Calculated properties

## cubic Ag₂MgSc (Fm-3m), same cell size and shape as MgScCu₂
hybrid DFT (HSE06) results
density of states within about 0.2 eV of the Fermi energy: 0.454 states/eV per atom
average Fermi velocity: 7.133 10⁵ m/s

## Eu2Au4ZnGaIn2 (C222)
HISS results
density of states within about 0.2 eV of the Fermi energy: 0.403 states/eV per atom
degree of spin polarisation around E_F: 0.08 %
largest on-site spin moment: 7.000 μ_B